Simulation summary

trigonal SSeZn₂ (space group P3m1), substitutional Al impurity at the Zn site (Al_Zn) (next to 1 S and 3 Se), 1 in 18 by DFT (r2SCAN) (remark: doubtful) → ΔE_sub 1.2 eV
orthorhombic CTaTi (space group Imma), substitutional vanadium impurity at the Ti site, 1 in 8 by DFT-PBEsol → ΔE_sub 0.5 eV
tetragonal Hf₂O₈SiSn (space group I4̄m2), substitutional Zr impurity at the Sn site (Zr_Sn), 1 in 4 by SevenNet-l3i5 (machine-learned potential) → ΔE_sub -4.7 eV
hexagonal CaPd₅ (space group P6/mmm), substitutional Sr impurity at the Ca site (Sr_Ca), under +1.6% of biaxial strain in the (0001) plane, 1 in 6 by DFT-PBE (remark: doubtful: it includes the strain energy of another functional's geometry) → ΔE_sub 0.1 eV
hexagonal NbSe₂TaTe₂ (space group P6̄m2), substitutional Bi impurity at the Se site (Bi_Se), 1 in 8 by DFT (LDA) (remark: doubtful: it includes the strain energy of another functional's geometry) → ΔE_sub 2.1 eV
orthorhombic CdSSeZn (space group Pmm2), substitutional P impurity at the S site (P_S), 1 in 8 by DFT-PBE (remark: doubtful) → ΔE_sub 2.1 eV
orthorhombic MoReS₂Te₂ (space group Imm2), substitutional In impurity at the Mo site (In_Mo), 1 in 4 by PET-OMat-S (machine-learned potential) → ΔE_sub 2.5 eV
trigonal S₃SeTiZr (space group P3m1), substitutional Sb impurity at the Zr site (Sb_Zr), 1 in 4 by r²SCAN+D3(BJ) → ΔE_sub 5.2 eV
MgZnSe2 (space group P3m1), Cl substituting for Se (next to 1 Mg and 3 Zn), 1 in 18 by SevenNet-l3i5 (machine-learned potential) → ΔE_sub -0.3 eV
triclinic CGe₂Si₂Sn (space group P1), substitutional Ga impurity at the Sn site (Ga_Sn) (next to 2 C and 2 Ge), 1 in 6 by DFT (r2SCAN) → ΔE_sub -0.7 eV
hexagonal C₂N₃Nb₅ (space group P6̄m2), substitutional Cl impurity at the C site (Cl_C), 1 in 8 by DFT (r2SCAN) → ΔE_sub 0.0 eV
rhombohedral N₅Sc₄Y (space group R3̄m), substitutional C impurity at the N site (C_N) (site 2 of 3), 1 in 15 by PET-OMat-S (machine-learned potential) → ΔE_sub 3.8 eV
orthorhombic HfN₂Zr (space group Pmma), substitutional O impurity at the N site (O_N) (next to 4 Hf and 2 Zr), 1 in 16 by DFT-PBEsol → ΔE_sub -1.4 eV
rhombohedral AlAsInP (space group R3m), substitutional Zn impurity at the In site (Zn_In), 1 in 7 by revTPSS (remark: doubtful: it includes the strain energy of another functional's geometry) → ΔE_sub 0.7 eV
cubic Laves phase Ir₂Y, substitutional Zr impurity at the Y site (Zr_Y), 1 in 8 by DFT-PBEsol → ΔE_sub 0.4 eV
monoclinic Cd₄Hg₂S₅Se (space group Cm), substitutional Cl impurity at the S site (Cl_S) (site 1 of 5), 1 in 15 by optB88-vdW (remark: doubtful: it includes the strain energy of another functional's geometry) → ΔE_sub -0.1 eV
monoclinic As₂Ga₂In₃P₃ (space group Cm), substitutional Sn impurity at the In site (Sn_In) (site 2 of 3), 1 in 9 by DFT-PBEsol (remark: doubtful: it includes the strain energy of another functional's geometry) → ΔE_sub 0.8 eV
hexagonal hafnium monocarbide (HfC) (space group P6₃mc), substitutional B impurity at the C site (B_C) (site 2 of 2), 1 in 16 by DFT-PBE (remark: doubtful) → ΔE_sub 2.4 eV
Li2CdPb (space group Fm-3m), Al substituting for Cd, 1 in 8 by DFT (r2SCAN) → ΔE_sub 0.5 eV
fluorite-type cobalt disilicide, substitutional Ga impurity at the Si site (Ga_Si), 1 in 16 by DFT-PBE → ΔE_sub 0.7 eV
stannite CCdTS (space group I4̄2m), substitutional P impurity at the S site (P_S), 1 in 16 by PET-OMAD-S (machine-learned potential) → ΔE_sub 1.0 eV
monoclinic Ge₂N₈Si₃Sn (space group C2), substitutional In impurity at the Si site (In_Si) (site 1 of 2), 1 in 6 by DFT (LDA) (remark: doubtful: it includes the strain energy of another functional's geometry) → ΔE_sub 4.7 eV
hexagonal Ga₂SSe (space group P6̄m2), substitutional Sn impurity at the Ga site (Sn_Ga) (next to 1 Ga and 3 Se), 1 in 16 by PBE+D3(BJ) → ΔE_sub 1.6 eV
palladium (Pd), substitutional Au (Au_Pd), 1 in 27 by DFT-PBEsol (remark: doubtful: it includes the strain energy of another functional's geometry) → ΔE_sub -0.1 eV
hexagonal NbS₂Se₂W (space group P6̄m2), substitutional Bi impurity at the W site (Bi_W), 1 in 4 by PBE+D3(BJ) → ΔE_sub 4.3 eV
monoclinic Al₂GaInO₆ (space group Cm), substitutional Pb impurity at the In site (Pb_In), 1 in 4 by r²SCAN+rVV10 (remark: doubtful: it includes the strain energy of another functional's geometry) → ΔE_sub 3.5 eV
monoclinic C₅NbSi₄ (space group Cm), substitutional N impurity at the C site (N_C) (next to 4 Si), 1 in 25 by DFT (r2SCAN) (remark: doubtful: it includes the strain energy of another functional's geometry) → ΔE_sub -1.0 eV
Cd3S2Se (space group P-3m1), N substituting for S, 1 in 8 by DFT-PBEsol → ΔE_sub 3.6 eV
titanium diselenide (TiSe₂), substitutional Hf impurity at the Ti site (Hf_Ti) in a sheet, 1 in 12 by RPBE (remark: doubtful: it includes the strain energy of another functional's geometry) → ΔE_sub -0.6 eV
Sb2Se3, Hg substituting for Sb in a sheet, 1 in 14 by DFT-PBEsol → ΔE_sub 0.6 eV
monoclinic In₃N₇Sc₄ (space group C2/m), substitutional Cd impurity at the In site (Cd_In) (site 1 of 2), 1 in 6 by DFT-PBEsol (remark: doubtful: it includes the strain energy of another functional's geometry) → ΔE_sub 1.5 eV
orthorhombic Ge₃Si₅ (space group Pmm2), substitutional Sb impurity at the Ge site (Sb_Ge) (site 1 of 3), 1 in 12 by DFT-PBEsol (remark: doubtful) → ΔE_sub 0.8 eV